## Ge2Si (Imm2), uniaxial [001] strain of -3%
DFT (PBEsol) results
calculated bandgap: 0.00 eV

## macedonite (TiPbO3), +4.5% shear deformation between [110] and [001]
hybrid DFT (HSE06) results
calculated bandgap: 3.22 eV

## PdY (Cmcm), uniaxial [010] strain of -1.2%
DFT (r2SCAN) results
calculated bandgap: 0.00 eV

## NiTi (P21/m), -2% uniaxial strain along [100]
hybrid DFT (HSE06) results
calculated bandgap: 0.00 eV
experiment: unstrained NiTi (martensite, P21/m): band gap = 0 eV (metallic, no gap)

## Sc2HfIn (P4/mmm)
DFT-LDA results
calculated bandgap: 0.00 eV

## Cu3Ni3Ru3NbTa2 (P-1)
hybrid DFT (HSE06) results
calculated bandgap: 0.00 eV

## K2RbCsOI2 (I4mm)
hybrid DFT (HSE06) results
calculated bandgap: 2.49 eV

## Al2BiLaO6 (R3)
r2SCAN+D3(BJ)-ATM results
calculated bandgap: 3.88 eV

## InGeGaTe3 (I4mm), +1% isotropic strain within the (100) plane
DFT (r2SCAN) results
calculated bandgap: 0.00 eV

## YSi2 (P6/mmm), +1.2% shear deformation between [0001] and [1-100]
TPSS results
calculated bandgap: 0.00 eV
experiment: unstrained YSi2 (phase not stated): band gap = 0 eV (metallic, no gap)

## ZnMg2O3 (Cc), +2.4% isotropic strain within the (001) plane
DD-r2SCANH results
calculated bandgap: 5.52 eV

## Sn2Cu2PdAg3 (Amm2)
HISS results
calculated bandgap: 0.00 eV

## ordered CdS0.25Se0.75 (Pmn2_1), pressurized to 1.5 GPa
DFT (PBEsol) results
calculated bandgap: 0.72 eV

## Pt4VMnHf2 (Cmmm), lattice parameters set to Mo2MnVPt4 values
DFT (r2SCAN) results
calculated bandgap: 0.00 eV

## Al4Te3SeAt4 (P1), at 2 GPa
HSE06+D3 results
calculated bandgap: 1.86 eV

## Sr2Ge (Fm-3m), -1.5% strain along the [111] axis, no transverse cell relaxation
MN12-SX results
calculated bandgap: 0.77 eV